{"compound": "Al(N(CH3)2)(CH3)2 adsorbed on Mo(111)", "method": "r²SCAN+rVV10//rev-vdW-DF2", "remark": "the same calculation in rev-vdW-DF2 missed its lab check", "adsorption energy E_ads (negative = bound) [eV]": -4.09, "formation energy taking Al(s), CH₄(g), NH₃(g) and H₂(g) as the reference states [eV]": -0.88}
{"compound": "polar orthorhombic (Pca21) Hf₀.₅Zr₀.₅O₂ with Y on 12.5% of the cation sites and compensating vacancies on 3.12% of the O sites", "system": "(111)-oriented film at -2% biaxial strain, single Hf₁₄Zr₁₄Y₄O₆₂ special quasirandom structure", "method": "PBEsol", "remark": "not checked against measurements", "lattice constant a [Å]": 5.198, "b lattice parameter [Å]": 5.048, "unit-cell edge c [Å]": 5.105}
{"compound": "gaseous GeMe3(CH2tBu)", "system": "name: trimethyl(neopentyl)germane", "method": "ωB97M-V without VV10//ωB97X-D3(BJ)", "remark": "not checked against measurements", "average static electronic dipole polarizability [Å3]": 19.5}
{"compound": "*AlH(CH₃)₂F → *AlH(CH₃)F + *CH₃ on the Al-terminated (110) facet of Al₃Ta", "method": "rev-vdW-DF2", "remark": "this method puts whole depositions too far uphill", "reaction energy with each species adsorbed separately [eV]": -0.14}
{"compound": "otherwise clean InP(001)-2×4 with mixed dimers", "system": "reaction AsH3(g) + Cl* → AsH2* + HCl(g) (exchange with a surface group; the molecule's H atom bonds to the surface group's Cl atom, and the rest of the molecule stays on the surface) at a surface In atom, a neighbouring P bears H, 2.77 nm² cell", "method": "RPBE//r²SCAN+rVV10", "remark": "not checked against measurements", "adsorption energy before reaction, E(adsorbed) − E(separated) [eV]": 0.02, "reaction energy from separated reactants to separated products [eV]": 0.97, "energy of reaction from isolated reactants to adsorbed products, before any product desorbs [eV]": 0.89, "desorption energy of the gaseous product [eV]": 0.08}
{"compound": "polar orthorhombic (Pca21) Hf0.5Zr0.5O2 with Y on 6.25% of the cation sites and compensating vacancies on 1.56% of the O sites", "system": "(001) film at 0% biaxial strain, one quasi-random Hf15Zr15Y2O63 cell, uniform polarization reversal with the polar and spacer layers swapping roles", "method": "PBEsol", "remark": "the same calculation in r2SCAN+rVV10 missed its lab check; real films switch at far lower fields", "intrinsic coercive field for forward switching, from the steepest slope of the energy path [MV/cm]": 10.4, "intrinsic switching field from the maximum slope of the energy path, backward [MV/cm]": 7.4}
{"compound": "interstitial oxygen in amorphous indium gallium zinc oxide (In:Ga:Zn = 3:1:2)", "system": "site mean", "method": "r2SCAN", "remark": "a learned potential made the glass; not checked against measurements, and a related check on crystals missed", "(2−/0) defect level above the top of the valence band [eV]": 0.53}
{"compound": "H-transfer step from adsorbed CH₂NH₂ to the Ni(111) surface, CH₂NH₂* → CHNH₂* + H*", "method": "r²SCAN+rVV10//rev-vdW-DF2", "remark": "not checked against measurements", "reaction energy with each species adsorbed separately [eV]": -0.04}
{"compound": "bare monoclinic HfO2(001)", "system": "ordered monolayer of the thiol C12H23F3S (R-SH → RS* + H*, R = 12,12,12-trifluorododecyl, H* on a surface anion), 2.53 molecules per nm², 2 per cell", "method": "rev-vdW-DF2", "remark": "this kind of calculation missed its lab check; such changes were mostly too negative; includes a rearrangement of the surface", "work function change upon coating (vacuum level shift, no band bending) [eV]": -0.30}
{"compound": "amorphous oxide with a metal composition of In:Ga:Zn = 10:1:1", "system": "O atom (bonded to 4 In at 2.08 to 2.27 Å), sample 1, generated by quenching, no defect introduced", "method": "LAK on r²SCAN geometries", "remark": "such values missed their lab check; a learned potential made the glass", "¹⁷O QCC (C_Q) [MHz]": 1.90}
{"compound": "rhodium", "space_group": "Fm3̄m, no. 225", "system": "cleavage through a sheet of interstitial H in the (111) plane, H areal density 4.0 nm⁻², i.e. 1 per 4 in-plane primitive cells, uncharged cell, interlayer spacing 2.19 Å at the cut", "method": "RPBE on rescaled r²SCAN geometries", "remark": "may be of another magnetic state", "relaxed ΔW_sep per H atom (bulk-to-surface E_seg, negative if embrittling) [eV]": -0.75, "relative change in relaxed work of separation with respect to the pure crystal [%]": -12.8}
{"compound": "clean (110) surface of molybdenum in comparison with amorphous SiO₂ bearing 4.1 OH per square nanometer", "system": "initial uptake of MoCl5 after the inhibitor p-toluidine (100 Pa; a layer with a one-molecule gap in each cell wherever it stays), p_precursor = 10 Pa", "method": "transition-state theory on r²SCAN+rVV10 (no better than guessing on published processes)", "remark": "this method missed its lab check on sticking probabilities; first steps on ideal surfaces, not a film's selectivity; one patch of a glass that a learned potential made; the slab has a lower form; this approach missed its lab check on selectivity; uptake on Mo(110) may be too high; uptake on SiO2 may be too low", "log10 of the relative uptake rate on Mo(110) versus SiO₂ at 250 °C": 1.0, "log10 of the relative uptake rate on Mo(110) versus SiO₂ at 400 °C": 1.8, "log10 of the relative uptake rate on Mo(110) versus SiO₂ at 550 °C": 2.2}